Simulation summary

compound, space group, functional, mean Bader charge (Sc) [e], mean Bader charge (Fe) [e], mean Bader charge (In) [e]
Sc2FeIn8 intermetallic, #123, r2SCAN, 1.38, -0.11, -0.33